Relaxed structures from a DFT study of the reaction O-H* + InMe3 → O-InMe2* + CH4 (first ligand exchange) on GaN(0001), with OH on three in four of the top Ga atoms and H2O on the rest

They can include metastable forms and reference structures, such as a clean host or a free molecule. Learned potentials proposed many of the starting structures, and made any amorphous part.

A slab (C3Ga48H33InN48O12), relaxed in r2SCAN+rVV10 with the first 57 atoms held:
145
Lattice="11.0056 0 0 -5.5028 9.5311 0 0 0 27.5" pbc="T T F"
H 1.828 0.011 6
H -0.904 1.588 6.001
H 1.827 3.166 6.001
H 7.331 3.188 6
H 4.599 4.765 6.001
H 7.33 6.343 6
H 1.828 6.365 6.001
H -0.904 7.942 6.001
H 1.828 9.52 6.001
N 7.339 0.003 7.021
N 4.586 1.588 6.954
N 10.085 1.588 7.021
N 1.836 3.18 7.021
N 7.339 3.174 7.02
N -0.917 4.766 6.954
N 4.582 4.765 7.021
N -3.667 6.357 7.02
N 1.836 6.351 7.021
N -0.921 7.942 7.021
N 4.586 7.943 6.954
N -3.667 9.528 7.02
Ga 3.708 0.068 7.604
Ga 0.917 1.588 7.64
Ga 6.341 1.589 7.604
Ga 3.708 3.109 7.604
Ga -1.795 3.245 7.604
Ga 0.839 4.766 7.604
Ga 6.42 4.765 7.64
Ga -1.795 6.286 7.604
Ga 3.708 6.422 7.604
Ga 0.917 7.943 7.641
Ga 6.342 7.943 7.604
Ga 3.708 9.463 7.603
N 3.668 0 9.56
N 9.171 0 9.56
N 0.917 1.589 9.56
N 6.42 1.589 9.56
N -1.834 3.177 9.56
N 3.668 3.177 9.56
N 0.917 4.766 9.56
N 6.42 4.766 9.56
N -1.834 6.354 9.56
N 3.668 6.354 9.56
N -4.586 7.943 9.56
N 0.917 7.943 9.56
Ga 1.834 0 10.198
Ga 7.337 0 10.198
Ga -0.917 1.589 10.198
Ga 4.586 1.589 10.198
Ga 1.834 3.177 10.198
Ga 7.337 3.177 10.198
Ga -0.917 4.766 10.198
Ga 4.586 4.766 10.198
Ga -3.669 6.354 10.198
Ga 1.834 6.354 10.198
Ga -0.917 7.943 10.198
Ga 4.586 7.943 10.198
N -0.914 1.598 12.132
N 4.584 1.596 12.144
N 7.335 3.162 12.135
N -0.909 4.768 12.146
N 4.586 4.774 12.143
N 7.34 6.343 12.132
N 4.578 7.942 12.145
N -0.908 7.951 12.134
N -3.673 9.527 12.13
N 1.831 9.526 12.144
N 1.835 3.18 12.154
N 1.829 6.351 12.158
Ga 3.666 0.004 12.778
Ga 9.172 0.015 12.777
Ga 0.916 1.581 12.779
Ga 6.414 1.578 12.806
Ga -1.838 3.184 12.789
Ga 3.676 3.186 12.793
Ga 6.426 4.748 12.775
Ga 0.914 4.767 12.818
Ga -1.824 6.363 12.77
Ga 3.662 6.356 12.805
Ga 0.916 7.943 12.815
Ga 6.419 7.933 12.76
N 3.652 0.01 14.704
N 9.187 0.029 14.714
N 0.925 1.569 14.712
N -1.841 3.192 14.719
N 3.681 3.208 14.75
N 6.438 4.739 14.701
N -1.825 6.375 14.701
N 6.419 7.916 14.704
N 6.402 1.566 14.76
N 0.913 4.754 14.805
N 3.662 6.367 14.771
N 0.913 7.943 14.759
Ga 1.842 3.149 15.311
Ga -3.654 6.335 15.263
Ga 4.593 7.967 15.299
Ga 7.355 0 15.392
Ga -0.906 1.624 15.373
Ga 4.564 1.586 15.377
Ga 7.344 3.155 15.4
Ga -0.95 4.779 15.393
Ga 4.622 4.786 15.382
Ga 1.817 6.358 15.433
Ga -0.933 7.967 15.384
Ga -3.666 9.513 15.353
O 4.233 1.64 17.201
O -0.63 1.896 17.168
O 1.992 2.865 17.222
O 7.506 2.952 17.208
O 5.08 4.873 17.16
O -1.251 5.184 17.163
O 7.356 6.143 17.187
O -1.198 8.247 17.178
O 4.792 8.266 17.202
O 2.212 9.274 17.188
O -3.925 9.37 17.184
O 1.837 6.474 17.277
H 2.853 2.301 17.377
H 6.535 5.596 17.402
H -2.786 5.65 17.396
H 5.701 8.757 17.357
H 1.191 2.367 17.515
H 1.871 7.433 17.481
H -3.199 8.835 17.546
H 4.026 8.812 17.496
H 4.277 0.735 17.554
H 9.558 2.203 17.588
H 6.661 3.103 17.653
H -0.909 7.486 17.698
H 7.379 0.449 17.753
H -0.882 4.591 17.828
H 4.388 5.033 17.814
H 0.052 3.486 19.15
H 3.862 4.026 19.486
In 1.659 5.789 19.534
H 0.459 8.306 19.49
H 4.463 5.693 19.725
C 0.048 4.333 19.841
H -0.946 4.786 19.859
C 3.655 4.993 19.951
H 2.159 8.479 19.956
C 1.264 7.867 20.084
H 0.219 3.908 20.834
H 3.682 4.829 21.032
H 0.97 7.92 21.135

A slab (C3Ga48H33InN48O12), relaxed in r2SCAN+rVV10 with the first 57 atoms held:
145
Lattice="11.0056 0 0 -5.5028 9.5311 0 0 0 27.5" pbc="T T F"
H 1.828 0.011 6
H -0.904 1.588 6.001
H 1.827 3.166 6.001
H 7.331 3.188 6
H 4.599 4.765 6.001
H 7.33 6.343 6
H 1.828 6.365 6.001
H -0.904 7.942 6.001
H 1.828 9.52 6.001
N 7.339 0.003 7.021
N 4.586 1.588 6.954
N 10.085 1.588 7.021
N 1.836 3.18 7.021
N 7.339 3.174 7.02
N -0.917 4.766 6.954
N 4.582 4.765 7.021
N -3.667 6.357 7.02
N 1.836 6.351 7.021
N -0.921 7.942 7.021
N 4.586 7.943 6.954
N -3.667 9.528 7.02
Ga 3.708 0.068 7.604
Ga 0.917 1.588 7.64
Ga 6.341 1.589 7.604
Ga 3.708 3.109 7.604
Ga -1.795 3.245 7.604
Ga 0.839 4.766 7.604
Ga 6.42 4.765 7.64
Ga -1.795 6.286 7.604
Ga 3.708 6.422 7.604
Ga 0.917 7.943 7.641
Ga 6.342 7.943 7.604
Ga 3.708 9.463 7.603
N 3.668 0 9.56
N 9.171 0 9.56
N 0.917 1.589 9.56
N 6.42 1.589 9.56
N -1.834 3.177 9.56
N 3.668 3.177 9.56
N 0.917 4.766 9.56
N 6.42 4.766 9.56
N -1.834 6.354 9.56
N 3.668 6.354 9.56
N -4.586 7.943 9.56
N 0.917 7.943 9.56
Ga 1.834 0 10.198
Ga 7.337 0 10.198
Ga -0.917 1.589 10.198
Ga 4.586 1.589 10.198
Ga 1.834 3.177 10.198
Ga 7.337 3.177 10.198
Ga -0.917 4.766 10.198
Ga 4.586 4.766 10.198
Ga -3.669 6.354 10.198
Ga 1.834 6.354 10.198
Ga -0.917 7.943 10.198
Ga 4.586 7.943 10.198
N -0.909 1.598 12.129
N 1.833 3.175 12.141
N 7.333 3.162 12.148
N -0.921 4.774 12.139
N 4.588 4.767 12.142
N 7.335 6.341 12.132
N 1.829 6.357 12.139
N -0.911 7.94 12.145
N 4.582 7.954 12.131
N -3.658 9.527 12.132
N 7.325 0.002 12.154
N 4.59 1.589 12.159
Ga 9.169 0.02 12.77
Ga 0.921 1.576 12.777
Ga 6.416 1.585 12.84
Ga -1.831 3.184 12.787
Ga 3.668 3.177 12.783
Ga 0.909 4.767 12.782
Ga 6.427 4.753 12.788
Ga -1.84 6.358 12.8
Ga 3.665 6.366 12.763
Ga -4.582 7.936 12.758
Ga 0.916 7.939 12.814
Ga -1.828 9.525 12.8
N 9.183 0.037 14.703
N 0.94 1.565 14.708
N -1.824 3.185 14.715
N 3.661 3.196 14.745
N 6.418 4.74 14.727
N 0.91 4.763 14.726
N -1.86 6.362 14.741
N 3.675 6.383 14.705
N 6.418 7.93 14.683
N -1.825 9.524 14.745
N 6.413 1.577 14.829
N 0.921 7.924 14.764
Ga 1.814 3.175 15.296
Ga 4.59 4.786 15.286
Ga 4.599 7.974 15.264
Ga -0.892 1.615 15.363
Ga 4.559 1.589 15.417
Ga 7.367 3.183 15.424
Ga -0.93 4.771 15.388
Ga 1.847 6.335 15.388
Ga 7.312 6.345 15.372
Ga -0.925 7.938 15.404
Ga -3.661 9.498 15.362
Ga 1.863 9.503 15.399
O -3.925 9.147 17.146
O 4.002 1.625 17.178
O -0.613 1.777 17.176
O 1.766 2.933 17.216
O 7.654 3.252 17.225
O -0.717 5.041 17.191
O 4.588 5.029 17.203
O 2.24 6.082 17.17
O 6.939 6.196 17.18
O 4.59 8.194 17.189
O 2.304 9.309 17.182
O -0.853 7.827 17.252
H 2.586 2.386 17.438
H 0.9 2.456 17.426
H 3.704 5.498 17.406
H 5.39 5.603 17.41
H -0.825 6.858 17.43
H 3.71 8.694 17.38
H 5.387 8.729 17.448
H 9.603 2.126 17.614
H 7.243 4.022 17.636
H -3.89 7.051 17.603
H -1.43 4.611 17.68
H 1.51 5.703 17.678
H 1.632 8.89 17.733
H -3.247 9.487 17.742
H 4.657 1.54 17.885
H 6.418 1.3 18.707
In -0.721 8.57 19.481
C 5.807 0.992 19.561
H 0.157 5.939 19.594
H 1.568 7.013 19.657
H -3.361 7.694 19.652
H 5.118 1.803 19.815
H -3.372 9.459 19.846
C 0.545 6.872 20.008
C -2.822 8.544 20.075
H 6.503 0.902 20.4
H 0.578 6.764 21.095
H -2.84 8.427 21.161

A slab (C3Ga48H33InN48O12), relaxed in r2SCAN+rVV10 with the first 57 atoms held:
145
Lattice="11.0056 0 0 -5.5028 9.5311 0 0 0 27.5" pbc="T T F"
H 1.828 0.011 6
H -0.904 1.588 6.001
H 1.827 3.166 6.001
H 7.331 3.188 6
H 4.599 4.765 6.001
H 7.33 6.343 6
H 1.828 6.365 6.001
H -0.904 7.942 6.001
H 1.828 9.52 6.001
N 7.339 0.003 7.021
N 4.586 1.588 6.954
N 10.085 1.588 7.021
N 1.836 3.18 7.021
N 7.339 3.174 7.02
N -0.917 4.766 6.954
N 4.582 4.765 7.021
N -3.667 6.357 7.02
N 1.836 6.351 7.021
N -0.921 7.942 7.021
N 4.586 7.943 6.954
N -3.667 9.528 7.02
Ga 3.708 0.068 7.604
Ga 0.917 1.588 7.64
Ga 6.341 1.589 7.604
Ga 3.708 3.109 7.604
Ga -1.795 3.245 7.604
Ga 0.839 4.766 7.604
Ga 6.42 4.765 7.64
Ga -1.795 6.286 7.604
Ga 3.708 6.422 7.604
Ga 0.917 7.943 7.641
Ga 6.342 7.943 7.604
Ga 3.708 9.463 7.603
N 3.668 0 9.56
N 9.171 0 9.56
N 0.917 1.589 9.56
N 6.42 1.589 9.56
N -1.834 3.177 9.56
N 3.668 3.177 9.56
N 0.917 4.766 9.56
N 6.42 4.766 9.56
N -1.834 6.354 9.56
N 3.668 6.354 9.56
N -4.586 7.943 9.56
N 0.917 7.943 9.56
Ga 1.834 0 10.198
Ga 7.337 0 10.198
Ga -0.917 1.589 10.198
Ga 4.586 1.589 10.198
Ga 1.834 3.177 10.198
Ga 7.337 3.177 10.198
Ga -0.917 4.766 10.198
Ga 4.586 4.766 10.198
Ga -3.669 6.354 10.198
Ga 1.834 6.354 10.198
Ga -0.917 7.943 10.198
Ga 4.586 7.943 10.198
N -0.918 1.589 12.136
N 4.588 1.597 12.14
N 7.337 3.164 12.133
N -0.908 4.77 12.141
N 4.586 4.777 12.142
N 7.339 6.342 12.131
N -0.911 7.948 12.132
N 4.574 7.943 12.147
N -3.672 9.526 12.131
N 1.837 9.526 12.148
N 1.832 3.181 12.152
N 1.833 6.354 12.156
Ga 3.672 0.005 12.766
Ga 9.173 0.006 12.811
Ga 0.911 1.582 12.766
Ga 6.42 1.58 12.801
Ga -1.834 3.184 12.783
Ga 3.678 3.188 12.784
Ga 6.424 4.747 12.777
Ga 0.914 4.773 12.813
Ga -1.827 6.36 12.773
Ga 3.664 6.359 12.821
Ga 0.915 7.944 12.809
Ga 6.412 7.928 12.759
N 3.659 0.014 14.698
N 0.924 1.566 14.706
N 6.406 1.57 14.749
N -1.83 3.194 14.706
N 3.678 3.2 14.734
N 6.436 4.735 14.703
N -1.83 6.369 14.706
N 0.9 7.943 14.745
N 6.418 7.914 14.698
N 9.19 0.018 14.765
N 0.913 4.757 14.796
N 3.662 6.358 14.782
Ga 1.842 3.155 15.284
Ga 7.344 6.329 15.269
Ga -3.669 9.505 15.265
Ga -0.906 1.626 15.382
Ga 4.573 1.591 15.363
Ga 7.355 3.147 15.391
Ga -0.944 4.775 15.393
Ga 4.614 4.772 15.39
Ga 1.817 6.363 15.439
Ga 4.59 7.945 15.406
Ga -0.933 7.958 15.375
Ga 1.841 9.523 15.4
O 4.296 1.762 17.194
O -0.574 1.966 17.159
O 1.949 2.891 17.19
O 7.612 2.972 17.195
O 4.942 4.895 17.197
O -1.24 5.151 17.175
O 7.36 6.075 17.194
O 4.955 8.137 17.198
O -1.321 8.276 17.151
O -3.713 9.28 17.189
O 1.822 9.312 17.223
O 1.705 6.578 17.262
H 2.779 2.347 17.4
H 6.567 5.508 17.419
H -2.772 5.595 17.401
H 1.741 7.558 17.392
H -4.559 8.762 17.413
H -2.872 8.766 17.409
H 1.108 2.459 17.5
H 8.151 0.062 17.633
H 4.465 0.913 17.632
H 9.612 2.286 17.568
H 6.913 2.443 17.598
H 4.73 4.092 17.688
H -0.827 4.565 17.818
H 4.612 7.452 17.787
H -0.92 7.659 17.778
H 0.147 3.589 19.264
H 4.284 6.081 19.368
In 1.528 6.059 19.541
H 0.132 8.478 19.474
H -1.049 7.16 19.729
H 3.722 7.733 19.742
H 1.788 3.299 19.84
C 0.941 3.983 19.903
C 3.581 6.671 19.96
C -0.045 7.522 19.973
H 0.56 3.95 20.927
H 3.826 6.522 21.013
H -0.039 7.712 21.049

A slab (C3Ga48H33InN48O12), relaxed in r2SCAN+rVV10 with the first 57 atoms held:
145
Lattice="11.0056 0 0 -5.5028 9.5311 0 0 0 27.5" pbc="T T F"
H 1.828 0.011 6
H -0.904 1.588 6.001
H 1.827 3.166 6.001
H 7.331 3.188 6
H 4.599 4.765 6.001
H 7.33 6.343 6
H 1.828 6.365 6.001
H -0.904 7.942 6.001
H 1.828 9.52 6.001
N 7.339 0.003 7.021
N 4.586 1.588 6.954
N 10.085 1.588 7.021
N 1.836 3.18 7.021
N 7.339 3.174 7.02
N -0.917 4.766 6.954
N 4.582 4.765 7.021
N -3.667 6.357 7.02
N 1.836 6.351 7.021
N -0.921 7.942 7.021
N 4.586 7.942 6.954
N -3.667 9.528 7.02
Ga 3.708 0.068 7.604
Ga 0.917 1.588 7.64
Ga 6.341 1.589 7.604
Ga 3.708 3.109 7.604
Ga -1.795 3.245 7.604
Ga 0.839 4.766 7.604
Ga 6.42 4.765 7.64
Ga -1.795 6.286 7.604
Ga 3.708 6.422 7.604
Ga 0.917 7.942 7.64
Ga 6.342 7.943 7.604
Ga 3.708 9.463 7.604
N 3.668 0 9.56
N 9.171 0 9.56
N 0.917 1.588 9.56
N 6.42 1.588 9.56
N -1.834 3.177 9.56
N 3.668 3.177 9.56
N 0.917 4.766 9.56
N 6.42 4.766 9.56
N -1.834 6.354 9.56
N 3.668 6.354 9.56
N -4.586 7.943 9.56
N 0.917 7.943 9.56
Ga 1.834 0 10.198
Ga 7.337 0 10.198
Ga -0.917 1.588 10.198
Ga 4.586 1.588 10.198
Ga 1.834 3.177 10.198
Ga 7.337 3.177 10.198
Ga -0.917 4.766 10.198
Ga 4.586 4.766 10.198
Ga -3.668 6.354 10.198
Ga 1.834 6.354 10.198
Ga -0.917 7.943 10.198
Ga 4.586 7.943 10.198
N -0.911 1.6 12.13
N 1.833 3.174 12.141
N 7.333 3.162 12.143
N -0.918 4.773 12.14
N 4.587 4.769 12.139
N 7.336 6.34 12.132
N 1.829 6.357 12.141
N -0.913 7.945 12.147
N 4.586 7.954 12.133
N -3.661 9.526 12.135
N 1.825 9.528 12.15
N 4.588 1.589 12.159
Ga 9.17 0.019 12.769
Ga 0.919 1.577 12.779
Ga 6.419 1.582 12.828
Ga -1.834 3.187 12.786
Ga 3.668 3.181 12.783
Ga 0.912 4.766 12.787
Ga 6.425 4.751 12.784
Ga -1.839 6.358 12.794
Ga 3.666 6.367 12.765
Ga -4.579 7.933 12.768
Ga 0.916 7.938 12.814
Ga -1.832 9.528 12.806
N 9.184 0.037 14.699
N 0.932 1.568 14.71
N -1.835 3.194 14.717
N 3.661 3.203 14.741
N 6.419 4.732 14.717
N 0.913 4.759 14.737
N -1.853 6.362 14.732
N 3.677 6.386 14.706
N 6.427 7.922 14.699
N 6.416 1.566 14.807
N 0.918 7.923 14.766
N -1.834 9.528 14.76
Ga 1.818 3.167 15.305
Ga 4.596 4.79 15.293
Ga 4.6 7.978 15.271
Ga -0.901 1.62 15.361
Ga 4.565 1.596 15.4
Ga 7.357 3.166 15.408
Ga -0.93 4.772 15.38
Ga 1.85 6.335 15.39
Ga 7.322 6.338 15.373
Ga -0.927 7.938 15.396
Ga -3.673 9.509 15.382
Ga 1.867 9.5 15.399
O -0.652 1.817 17.167
O 4.192 1.853 17.178
O 1.831 2.912 17.225
O 7.653 3.295 17.219
O -0.81 5.075 17.188
O 4.628 5.096 17.199
O 2.243 6.142 17.176
O 6.985 6.259 17.191
O -0.94 7.842 17.249
O 4.677 8.232 17.184
O 2.277 9.332 17.189
O -3.991 9.413 17.192
H 2.676 2.39 17.431
H 3.761 5.567 17.423
H 5.448 5.662 17.384
H -0.968 6.874 17.43
H 3.842 8.744 17.413
H 5.525 8.762 17.38
H 1.011 2.401 17.469
H 9.527 2.091 17.588
H 7.464 5.496 17.551
H -3.392 8.806 17.649
H -1.305 4.427 17.701
H 1.519 5.783 17.706
H 1.667 8.763 17.676
H 4.586 1.274 17.844
H 6.937 2.953 17.769
H 6.455 1.06 18.84
H -3.424 7.568 19.438
H 0.201 5.881 19.543
In -0.805 8.465 19.536
C 5.721 0.889 19.629
H 5.067 1.758 19.725
H 1.561 7.018 19.682
H -3.441 9.284 19.9
C 0.539 6.811 20.006
C -2.92 8.335 20.031
H 6.289 0.813 20.561
H 0.559 6.653 21.086
H -3.005 8.046 21.081

A slab (C2Ga48H29InN48O12), relaxed in r2SCAN+rVV10 with the first 57 atoms held:
140
Lattice="11.0056 0 0 -5.5028 9.5311 0 0 0 27.5" pbc="T T F"
H 1.828 0.011 6
H -0.904 1.588 6.001
H 1.827 3.166 6.001
H 7.331 3.188 6
H 4.599 4.765 6.001
H 7.33 6.343 6
H 1.828 6.365 6.001
H -0.904 7.942 6.001
H 1.828 9.52 6.001
N 7.339 0.003 7.021
N 4.586 1.588 6.954
N 10.085 1.588 7.021
N 1.836 3.18 7.021
N 7.339 3.174 7.02
N -0.917 4.766 6.954
N 4.582 4.765 7.021
N -3.667 6.357 7.02
N 1.836 6.351 7.021
N -0.921 7.942 7.021
N 4.586 7.943 6.954
N -3.667 9.528 7.02
Ga 3.708 0.068 7.604
Ga 0.917 1.588 7.64
Ga 6.341 1.589 7.604
Ga 3.708 3.109 7.604
Ga -1.795 3.245 7.604
Ga 0.839 4.766 7.604
Ga 6.42 4.765 7.64
Ga -1.795 6.286 7.604
Ga 3.708 6.422 7.604
Ga 0.917 7.943 7.641
Ga 6.342 7.943 7.604
Ga 3.708 9.463 7.603
N 3.668 0 9.56
N 9.171 0 9.56
N 0.917 1.589 9.56
N 6.42 1.589 9.56
N -1.834 3.177 9.56
N 3.668 3.177 9.56
N 0.917 4.766 9.56
N 6.42 4.766 9.56
N -1.834 6.354 9.56
N 3.668 6.354 9.56
N -4.586 7.943 9.56
N 0.917 7.943 9.56
Ga 1.834 0 10.198
Ga 7.337 0 10.198
Ga -0.917 1.589 10.198
Ga 4.586 1.589 10.198
Ga 1.834 3.177 10.198
Ga 7.337 3.177 10.198
Ga -0.917 4.766 10.198
Ga 4.586 4.766 10.198
Ga -3.669 6.354 10.198
Ga 1.834 6.354 10.198
Ga -0.917 7.943 10.198
Ga 4.586 7.943 10.198
N 1.839 0 12.145
N -0.911 1.599 12.136
N 4.588 1.595 12.147
N 1.829 3.172 12.144
N 7.338 3.163 12.141
N -0.915 4.77 12.142
N 4.589 4.773 12.14
N 7.334 6.34 12.134
N 1.827 6.354 12.142
N -0.916 7.947 12.147
N 4.59 7.955 12.129
N 1.825 9.519 12.145
Ga 3.677 0.008 12.792
Ga 9.171 0.012 12.775
Ga 0.915 1.584 12.796
Ga 6.42 1.577 12.803
Ga -1.832 3.184 12.791
Ga 3.664 3.185 12.779
Ga 6.427 4.748 12.783
Ga 0.915 4.763 12.801
Ga -1.838 6.354 12.787
Ga 3.667 6.376 12.767
Ga 0.912 7.932 12.817
Ga 6.422 7.931 12.772
N 9.174 0.028 14.697
N -1.834 3.191 14.731
N 3.664 3.208 14.724
N 6.426 4.725 14.73
N 0.916 4.754 14.747
N -1.85 6.358 14.72
N 3.679 6.4 14.698
N -4.572 7.92 14.707
N 3.68 0.028 14.75
N 0.919 1.569 14.752
N 6.419 1.561 14.757
N 0.903 7.913 14.775
Ga 4.587 4.801 15.265
Ga -3.664 9.508 15.301
Ga 4.594 1.625 15.375
Ga 10.077 1.599 15.371
Ga 7.345 3.147 15.381
Ga 1.834 3.17 15.387
Ga -0.927 4.783 15.38
Ga 1.857 6.332 15.393
Ga 7.335 6.333 15.372
Ga -0.94 7.939 15.384
Ga 4.601 7.988 15.353
Ga 1.855 9.498 15.388
O -0.963 1.897 17.203
O 4.523 1.888 17.222
O 2.025 3.037 17.213
O -1.006 5.048 17.198
O 4.641 5.117 17.164
O 2.231 6.168 17.197
O 7.057 6.23 17.197
O -1.249 8.016 17.209
O 4.844 8.246 17.158
O -3.561 9.208 17.225
O 2.155 9.374 17.183
O 7.445 2.976 17.252
H 3.64 2.29 17.414
H 8.321 2.554 17.414
H 3.789 5.612 17.392
H 5.475 5.638 17.384
H -2.698 8.677 17.392
H 3.971 8.458 17.532
H -4.348 8.674 17.49
H 1.271 2.561 17.587
H 1.625 5.55 17.624
H 7.72 5.635 17.578
H -1.189 7.119 17.575
H 1.506 8.825 17.636
H 10.047 1.05 17.666
H -0.881 4.222 17.682
In 5.992 2.305 18.807
H 0.194 9.181 19.27
H 6.121 4.969 19.495
H 7.341 0.108 19.783
C 6.294 0.406 19.782
H 4.472 4.377 19.75
C 5.528 4.132 19.862
H 5.946 0.488 20.812
H 5.744 3.986 20.921

A slab (C2Ga48H29InN48O12), relaxed in r2SCAN+rVV10 with the first 57 atoms held:
140
Lattice="11.0056 0 0 -5.5028 9.5311 0 0 0 27.5" pbc="T T F"
H 1.828 0.011 6
H -0.904 1.588 6.001
H 1.827 3.166 6.001
H 7.331 3.188 6
H 4.599 4.765 6.001
H 7.33 6.343 6
H 1.828 6.365 6.001
H -0.904 7.942 6.001
H 1.828 9.52 6.001
N 7.339 0.003 7.021
N 4.586 1.588 6.954
N 10.085 1.588 7.021
N 1.836 3.18 7.021
N 7.339 3.174 7.02
N -0.917 4.766 6.954
N 4.582 4.765 7.021
N -3.667 6.357 7.02
N 1.836 6.351 7.021
N -0.921 7.942 7.021
N 4.586 7.943 6.954
N -3.667 9.528 7.02
Ga 3.708 0.068 7.604
Ga 0.917 1.588 7.64
Ga 6.341 1.589 7.604
Ga 3.708 3.109 7.604
Ga -1.795 3.245 7.604
Ga 0.839 4.766 7.604
Ga 6.42 4.765 7.64
Ga -1.795 6.286 7.604
Ga 3.708 6.422 7.604
Ga 0.917 7.943 7.641
Ga 6.342 7.943 7.604
Ga 3.708 9.463 7.603
N 3.668 0 9.56
N 9.171 0 9.56
N 0.917 1.589 9.56
N 6.42 1.589 9.56
N -1.834 3.177 9.56
N 3.668 3.177 9.56
N 0.917 4.766 9.56
N 6.42 4.766 9.56
N -1.834 6.354 9.56
N 3.668 6.354 9.56
N -4.586 7.943 9.56
N 0.917 7.943 9.56
Ga 1.834 0 10.198
Ga 7.337 0 10.198
Ga -0.917 1.589 10.198
Ga 4.586 1.589 10.198
Ga 1.834 3.177 10.198
Ga 7.337 3.177 10.198
Ga -0.917 4.766 10.198
Ga 4.586 4.766 10.198
Ga -3.669 6.354 10.198
Ga 1.834 6.354 10.198
Ga -0.917 7.943 10.198
Ga 4.586 7.943 10.198
N 1.839 0 12.145
N -0.91 1.599 12.136
N 4.588 1.595 12.147
N 1.829 3.172 12.144
N 7.339 3.164 12.141
N -0.915 4.77 12.142
N 4.589 4.773 12.14
N 7.334 6.34 12.135
N 1.827 6.354 12.142
N -0.916 7.947 12.147
N 4.59 7.956 12.129
N 1.825 9.519 12.145
Ga 3.677 0.008 12.792
Ga 9.171 0.013 12.774
Ga 0.915 1.584 12.796
Ga 6.421 1.577 12.802
Ga -1.832 3.185 12.791
Ga 3.664 3.184 12.779
Ga 6.427 4.748 12.783
Ga 0.916 4.763 12.8
Ga -1.838 6.355 12.786
Ga 3.667 6.376 12.766
Ga 0.912 7.932 12.815
Ga 6.422 7.931 12.771
N 9.173 0.029 14.696
N -1.834 3.191 14.731
N 3.665 3.207 14.725
N 6.426 4.726 14.73
N 0.917 4.753 14.747
N -1.85 6.358 14.72
N 3.679 6.4 14.697
N -4.572 7.92 14.707
N 3.68 0.028 14.751
N 0.918 1.569 14.753
N 6.42 1.562 14.756
N 0.902 7.912 14.772
Ga 4.587 4.801 15.265
Ga -3.663 9.507 15.3
Ga 4.595 1.624 15.375
Ga 10.076 1.599 15.37
Ga 7.346 3.147 15.381
Ga 1.835 3.169 15.388
Ga -0.926 4.783 15.379
Ga 1.857 6.332 15.39
Ga 7.334 6.333 15.371
Ga -0.939 7.939 15.383
Ga 4.6 7.988 15.352
Ga 1.855 9.497 15.385
O -0.969 1.894 17.202
O 4.528 1.879 17.224
O 2.032 3.033 17.212
O -1.001 5.049 17.198
O 4.636 5.122 17.161
O 2.231 6.173 17.196
O 7.054 6.232 17.197
O -1.246 8.017 17.208
O 4.841 8.249 17.157
O -3.561 9.208 17.226
O 2.145 9.37 17.181
O 7.446 2.98 17.253
H 3.646 2.284 17.416
H 8.321 2.554 17.414
H 3.783 5.616 17.387
H 5.471 5.643 17.383
H -2.699 8.679 17.395
H 3.967 8.46 17.529
H -4.347 8.671 17.49
H 1.278 2.56 17.59
H 1.619 5.562 17.625
H 7.716 5.637 17.578
H -1.186 7.119 17.573
H 1.504 8.802 17.623
H 10.049 1.045 17.663
H -0.881 4.223 17.682
In 5.994 2.309 18.809
H 0.243 9.195 19.347
H 6.094 4.964 19.519
H 7.412 0.147 19.747
H 4.434 4.373 19.703
C 6.365 0.435 19.806
C 5.484 4.127 19.858
H 6.08 0.538 20.854
H 5.657 3.974 20.924
